Simulation summary

* Ru(0001) (clean surface), HfCl4 adsorbed on a full inhibitor layer of (dimethylamino)trimethylsilane (bound by SiMe3(NMe2) → SiC5H14N* + ½ H2; 1.9 per nm²), in-plane cell area 1.57 nm²: rev-vdW-DF2//r²SCAN+rVV10 (remark: not checked against measurements; it binds more strongly between the inhibitors) energy change on adsorption of the intact molecule (negative if bound) -0.35 eV
* Ti impurity at the fcc Cu Σ9[1-10](111)/(-1-15) asymmetric tilt grain boundary, solute on the Cu site 1.4 Å away from the interface plane, boundary area of 1.00 nm² per solute atom: r2SCAN (remark: this method missed its lab check) energy of the segregated solute minus that of the solute on a substitutional site in bulk Cu -0.21 eV
* hydroxylated monoclinic HfO2(001), with 7.6 bridging OH per nm², surface O atom (bonded to H and 2 Hf, and to Mo of the adsorbate; 0.2 Å above the adsorbate-free surface's top heavy atom) beside the adsorbed product of the step O-H* + MoO2Cl2 → O-MoO2Cl* + HCl, coverage 0.95 per nm²: r²SCAN ΔSCF on r²SCAN+rVV10 geometries (remark: its lab check passed, but had no case like this; the product may have lower forms) O 1s binding energy (referenced to the vacuum level of the adsorbate-free surface, calibrated to one measured line) 537.33 eV, oxygen 1s core-electron binding energy shift (ΔCEBE) from the same level in the substrate 2.02 eV, ΔBE_initial(O 1s) vs. substrate peak 1.11 eV, core-hole screening contribution to the O 1s BE shift relative to the substrate signal 0.91 eV
* SiO2 (amorphous, Si-CH3 coverage 4.1 nm⁻²), surface C atom (bonded to 2 H, and to 2 O of the adsorbate; 0.7 Å below the adsorbate-free surface's top heavy atom) beside reacted O3 (split into CH3O (with CH3 from the slab, with no bond to the surface) and O2 (on C and Si)), adsorbate coverage of 0.69 per nm²: r²SCAN+rVV10 (remark: one small patch, and a learned potential made the glass; other products may be lower) d_min(C–H) 1.09 Å, longest C-H bond distance 1.10 Å, minimum substrate–adsorbate bond length d(C–O) 1.37 Å, d_max(C–O_ads) 1.44 Å
* perovskite compound CaTiO3, coherent (001) layer, biaxial misfit strain u_m = 0%, Pnma phase: DD-PBE0 on r²SCAN+rVV10 geometries (remark: not checked against measurements) theoretical band-gap energy 3.87 eV
* clean C54-TiSi2(001), reaction Ru(EtCp)(NC4H4) → C11H12NRu* + H* (by C-H scission; Ru(EtCp)(NC4H4) = (ethylcyclopentadienyl)(pyrrolyl)ruthenium), in-plane cell area 1.57 nm²: r²SCAN+rVV10 (remark: not checked against measurements; other bonds change too; the slab has a lower form) ΔE_rxn (separated reactants → adsorbed products) -3.80 eV
* surface reaction CH3CC(ads) + O(ads) → CH2CC(ads) + OH(ads) on Mo(321): harmonic transition-state theory on r²SCAN+rVV10//rev-vdW-DF2 (remark: the same calculation in rev-vdW-DF2 missed its lab check on barriers) common logarithm of the rate constant of the forward reaction in s⁻¹ per site, at 200 °C and unit coverages -2.8, common logarithm of the rate constant of the forward reaction in s⁻¹ per site, at 300 °C and unit coverages -0.1, common logarithm of the rate constant of the forward reaction in s⁻¹ per site, at 400 °C and unit coverages 1.8, log10 of the reverse rate constant in s⁻¹ at 300 °C, per site at unit coverages 4.2
* Si2H6* dissociation to 2 SiH3* on Rh(111) pre-covered with 6.0 Cl atoms/nm², slab cell with a surface area of 1.01 nm²: r²SCAN+rVV10//rev-vdW-DF2 (remark: not checked against measurements; it may split as it lands; a bond is so stretched that an adsorbate may be little more than its pieces; an adsorbed state may be short-lived; the slab's lower magnetic state isn't used) ΔE_rxn (species adsorbed separately) -3.88 eV